Calculated properties

When Co2O2(SO4)·3H2O (Cc) (no spin) is calculated with r2SCAN+rVV10, the volume is 8 A^3/atom.

When K6RuAs4 (P63mc) is calculated with r²SCAN, the volume is 33 A^3/atom.